crystal  space group  system  method  remark  result
amorphous multicomponent oxide with In, Ga and Zn cations in a mole ratio of 2:3:1  -  Ga atom (bonded to 4 O; 2.06 Å from the defect) at an O vacancy (charge 0; the missing O was bonded to 1 In and 2 Ga; nearest metals In at 1.6 Å, Ga at 1.8 Å, Ga at 2.1 Å, In at 2.9 Å and In at 3.6 Å)  HSE06 on r²SCAN geometries  such values missed their lab check; a learned potential made the glass  quadrupole coupling C_Q of ⁷¹Ga -23.1 MHz
Ta(CH3O)5(NH2)(ads) → Ta(CH3O)5(NH)(ads) + H(ads) on ε-TaN(10-11) (N termination)  -  -  rev-vdW-DF2  this method puts whole depositions too far uphill  reaction energy (each species adsorbed separately) -1.74 eV
tetragonal SrTiO3  I4/mcm  Os on Ti's site, net spin 1 μB at charge -1 and 0 μB at charge -2  DFT (r2SCAN)  depends on the cell's size; may include a distortion of the host itself; this method missed its lab check  transition level above valence band (-1/-2) 2.14 eV; transition level below conduction band (-1/-2) 0.16 eV
amorphous multicomponent oxide with In, Ga and Zn cations in a mole ratio of 4:1:1  -  O atom (bonded to 4 In; 3.23 Å from the defect) at an O vacancy (charge 0; the missing O was bonded to 4 In; nearest metals In at 1.9 Å, In at 2.2 Å, In at 2.3 Å, In at 2.7 Å and In at 3.9 Å)  LAK on r²SCAN geometries  such values missed their lab check; a learned potential made the glass  quadrupole coupling C_Q of ¹⁷O 1.38 MHz
O vacancy in the near-interface region of crystalline monoclinic ZrO2(001) on amorphous SiO2  -  0.5 Å into the monoclinic ZrO2 from interface 2, at a site bonded to 1 Si + 2 Zr  hybrid DFT (HSE06)  one site in one model; a metastable level; this method missed its lab check; includes rebonding  vertical level above valence band of monoclinic ZrO2 (charge 0 to +1) 1.59 eV; relaxation energy after the vertical transition (charge 0 to +1) 1.82 eV; mass-weighted displacement ΔQ between the charge states (+1/0) 8.9 amu^½ Å
Pd2Si  P-62m  Ag on Si's site, the lowest of the inequivalent sites, rich limits set by the pure elements or spontaneous vacancies, ignoring other compounds  PBEsol on r²SCAN geometries  not checked against measurements  solution energy (Pd-rich, Ag from bulk Ag) 0.02 eV; solution energy (Si-rich, Ag from bulk Ag) 2.32 eV
ferroelectric orthorhombic hafnium oxide  -  Mg dopant on a Hf site (MgHf), net spin 1 μB at charge -1 and 0 μB at charge -2  DFT (r2SCAN)  one charge is never the lowest (negative U); from an extrapolated curve; such barriers missed their lab check, and real ones can be far lower  classical capture barrier from the configuration-coordinate curves (hole capture at charge -2) 0.05 eV; Marcus capture barrier (hole capture at charge -2) 0.08 eV
rearranged bare-surface C54-TiSi2(001) with 7.7 O atoms per nm² adsorbed  -  reaction H2O(g) → O(surface) + H2(g), 1.57 nm² cell  rev-vdW-DF2//r²SCAN+rVV10  not checked against measurements; a rebuilt layer, which a real surface needn't reach  mean reaction energy (from zero up to this coverage) -1.63 eV
amorphous Ga-Zn oxide (Ga:Zn = 1:5)  -  Zn atom (bonded to 4 O; 2.92 Å from the defect) at an O vacancy (charge 0; the missing O was bonded to 4 Zn; nearest metals Zn at 1.3 Å, Zn at 1.7 Å, Zn at 1.8 Å, Zn at 2.9 Å and Zn at 3.5 Å)  LAK on r²SCAN geometries  such values missed their lab check; a learned potential made the glass  quadrupole coupling C_Q of ⁶⁷Zn 24.1 MHz
insertion GeCl4(g) + GeH2(g) → GeH2ClGeCl3(g)  -  -  ωB97X-D3(BJ)  -  reaction entropy at 298 K and 1 bar -136.2 J/(mol K); zero-point contribution to the reaction enthalpy 14.3 kJ/mol
MFM capacitor at V = 0 (film: Pca21 Hf0.5Zr0.5O2 (001), both electrodes: W (110))  -  8 cation planes thick, ordered alloy, at +2% biaxial strain, bcc W strained to fit the film, abrupt single-domain model, polarization counted from cubic fluorite  r²SCAN+rVV10  not checked against measurements  out-of-plane electric field in the film (negative if it opposes the polarization) 3.6 MV/cm
t-Hf0.5Zr0.5O2 (110) slab in vacuum (P42/nmc, 6 cation layers)  -  indexed on a 3.6 × 3.6 × 5.2 Å cell, Hf and Zr in alternate planes, with 1 × (O replaced by 2 Cl) on each face per 26 Å² cell  r²SCAN+rVV10  not checked against measurements; the film left that phase as it relaxed, and what it became depends on the search  spacing between cation layers 1 and 2 (counted from the face with the higher vacuum level) 2.683 Å; spacing between cation layers 2 and 3 (counted from the face with the higher vacuum level) 2.648 Å; spacing between cation layers 3 and 4 (counted from the face with the higher vacuum level) 2.645 Å; spacing between cation layers 4 and 5 (counted from the face with the higher vacuum level) 2.647 Å; spacing between cation layers 5 and 6 (counted from the face with the higher vacuum level) 2.671 Å
In–As oxidation by H2O2(aq) in InAs modeled as the In(OH)2(H2O)-AsH2 cluster  -  1 further explicit water, etchant at 1 mol/L, multistep oxidation  ωB97M-V/C-PCM//B3LYP-D4  this method missed its lab check; the change with temperature is unreliable; probably too high, as this functional overestimates saddles with a long O-O bond; the metal has fewer neighbors than in many solids, so may react far more easily than its film; the metal may hold too few waters; ωB97M-V's barriers on metals are below measured ones  log10 of the Eyring rate per bond in s⁻¹ (80 °C, 1 mol/L of etchant) -5.7
aluminum nitride  -  O–Y defect pair (ON–YAl), charge 0, spin 1/2, about C1 symmetry, nucleus: O with 3 Al at 1.83 to 2.01 Å and 1 Y at 2.22 Å, part of the defect, 2.01 Å from the atom with the most spin  hybrid DFT (HSE06)  this charge is never the stable one  net p spin on the atom (in its PAW sphere) 0.034 electrons
the reaction HCOOH* → HCO* + OH* on Ru(0001) precovered with 3.1 Me-amd per nm²  -  1.59 nm² cell, Me-amd: N,N'-dimethylacetamidinate  r²SCAN+rVV10//rev-vdW-DF2  the same calculation in rev-vdW-DF2 missed its lab check on clean surfaces' barriers; any barrier to entering the layer is left out  energy of the transition state relative to the gas-phase reactant -0.30 eV
cubic diamond (carbon)  -  Hg at a substitutional site (HgC), charge 0, spin 1, about C2v symmetry  hybrid DFT (HSE06)  -  net spin on all the C atoms 1.72 electrons; net spin on all the Hg atoms 0.28 electrons
rhodium silicide  Pnma  freestanding [100]-oriented nanowire, 0.94 nm in diameter,, 28 atoms per repeat, as Rh14Si14, 300 K, current along the wire  DFT (r2SCAN)  not checked against measurements; partly reconstructed from the ideal cut; very sensitive to the Fermi level  ballistic conductance 2.25 G₀; ballistic conductance per cross-sectional area 0.252 ×10¹⁵ S/m²; ratio to the bulk's ballistic conductance per area 2.16; ratio to the bulk's conductivity (at the same constant relaxation time) 2.59
Ti2CN  I41/amd  Mg migration by the vacancy mechanism, an ordered alloy, on Ti's site, paired with a vacancy of Ti  DFT (r2SCAN)  -  Bader charge of Mg (in the lowest state) 1.71 e; magnetic moment of Mg (in the lowest state) 0 μB; relaxation volume (in the lowest state) -0.5 Å³; shortest Mg-N distance (in the lowest state) 2.15 Å; shortest Mg-C distance (in the lowest state) 2.18 Å
amorphous TiO2 network  -  reaction Ti-O + H2S → Ti-SH + H-O of one molecule with one Ti-O bond, at one 1.88 Å bond picked for a low transition state, with the attacked Ti bonded to 6 O, and the leaving O to 3 Ti at angles of 94° and 131° to the bond  PBE0-D3(BJ) on r²SCAN+rVV10 geometries  not checked against measurements; a learned potential made the glass; other bonds change too; the search is unsure in glasses with a metal; includes a lasting rearrangement of the glass  energy of the molecule beside the bond before it reacts (relative to the free gas and the empty glass) 0.09 eV
In-Ga-O in the amorphous phase (In:Ga at. ratio 1:1)  -  O atom (bonded to 3 Ga; 3.40 Å from the defect) at an O vacancy holding two H (charge +2; as one H on metal and a hydroxyl; the missing O was bonded to 3 Ga; nearest metals Ga at 1.9 Å, Ga at 2.0 Å, Ga at 2.4 Å, In at 3.3 Å and Ga at 3.3 Å)  LAK on r²SCAN geometries  such values missed their lab check; a learned potential made the glass  quadrupole coupling C_Q of ¹⁷O 5.54 MHz
clean Re(0001) surface with adsorbed methanol  -  coverage 0.95 per nm², intact  rev-vdW-DF2  the same calculation in r2SCAN+rVV10 missed its lab check  adsorption energy (negative if bound) -0.74 eV
α-cristobalite SiO2(101) surface with 4.9 single silanol groups per nm²  -  C atom (in C8H19MoN2S; bonded to N and 3 C; one of 2 alike) of the adsorbed product of the step O-Mo(NtBu)2(NMe2)* + H2S → O-Mo(NtBu)2(SH)* + HNMe2 (earlier: Mo(NtBu)2(NMe2)2 binds at O-H and loses NMe2 as HNMe2), coverage 0.61 per nm²  r²SCAN on r²SCAN+rVV10 geometries  the product may have lower forms  Bader charge of C (ground state) 0.43 e; Bader charge of C (with the core hole, counting its charge) -0.67 e; adsorbate's gain of Bader electrons with the core hole (which overstates the charge transfer) 0.11; range of the initial-state C 1s shifts over the like atoms (highest less lowest) 0.11 eV
HfO2:(La,V) in the polar Pca2₁ phase, on 3.12% and 3.12% of cation sites respectively  -  stress-free, one quasi-random Hf30LaVO64 cell, uniform polarization reversal with the polar and spacer layers swapping roles  r²SCAN+rVV10  not checked against measurements; another path to the same state is lower  switching barrier 65.4 meV per formula unit
elementary step CH2C(C)NCCHN* → CHC(C)NCCHN* + H* at the Co/Si-terminated (110) surface of CoSi2  -  -  rev-vdW-DF2  not checked against measurements  reaction energy (each species adsorbed separately) 0.22 eV
initially clean β-Si3N4(10-10) with 13.6 H/nm² adsorbed  -  reaction 1/2 H2(g) → H(surface), 1.32 nm² cell  HSE06//r²SCAN+rVV10  not checked against measurements; a rebuilt layer, which a real surface needn't reach  mean reaction energy (from zero up to this coverage) -0.96 eV; mean reaction energy (from 9.1 per nm² up to this coverage) 0.29 eV
T-phase (P4mm) PbZr0.5Ti0.5O3 (001) layer between two grounded Ag (001) contacts  -  16 cation planes thick, ending in (Zr,Ti)O2 below and PbO above, ordered alloy, fcc Ag strained to fit the film, single domain, polarized away from the top interface  r²SCAN+rVV10  not checked against measurements  mean out-of-plane polar cation-anion offset in the bulk 0.42 Å
germanium (110), monolayer hydrogen-terminated (one H per top Ge atom), after 8.8 H per nm² are replaced by chlorine  -  removal of one surface atom as GeCl2(g), 1.36 nm² cell  rev-vdW-DF2//r²SCAN+rVV10  not checked against measurements; an upper bound  removal energy (at the easiest site found, with any ligands taken from the surface) 1.06 eV
In-Zn-O in the amorphous phase (In:Zn at. ratio 1:5)  -  O atom (bonded to 4 Zn at 1.92 to 1.97 Å), defect-free, quenched sample 4  DFT (r2SCAN)  such values missed their lab check; a learned potential made the glass  quadrupole coupling C_Q of ¹⁷O 1.58 MHz; field-gradient asymmetry η 0.12
Nb(110) slab, initially bare, with N surface coverage of 4.3 atoms per square nanometre  -  removal of one surface atom as Nb(g), 0.92 nm² cell  r²SCAN+rVV10  not checked against measurements; an upper bound  removal energy (at the easiest site found, with any ligands taken from the surface) 8.11 eV
the gas-phase reaction LaCp2I → LaCp2 + I  -  -  a collision-limit estimate on r²SCAN-D4//PBE0-D3(BJ)  not checked against measurements  log10 of an upper bound on the high-pressure rate constant in s⁻¹ (200 °C) -25.7; log10 of an upper bound on the high-pressure rate constant in s⁻¹ (300 °C) -18.2; log10 of an upper bound on the high-pressure rate constant in s⁻¹ (400 °C) -13.0
heavily titanium-doped 4H-SiC (P6_3mc) with 1.56% carbon-site substitution (7.6×10²⁰ cm⁻³)  -  periodic array of neutral dopants, site beside 4 Si (quasi-cubic), at the undoped r2SCAN lattice, site symmetry m  DFT (r2SCAN)  not checked against measurements  lattice strain along c if the cell were freed 0.537 %; lattice strain perpendicular to c if the cell were freed 0.254 %; linear lattice strain per dopant density 4.60 Å³; calculated change in the band gap from the dopants' lattice strain alone -0.014 eV
gallium nitride  -  Be dopant on a Ga site (BeGa), charge 0, spin 1/2, about C3v symmetry, nucleus: Ga with 4 N at 1.95 to 1.97 Å, 5.13 Å from the atom with the most spin, mean of 3 alike  hybrid DFT (HSE06)  the isotropic part lacks core polarization  isotropic ⁶⁹Ga hyperfine coupling a -2.78 MHz; axial ⁶⁹Ga hyperfine coupling b (A∥ = a + 2b) 1.38 MHz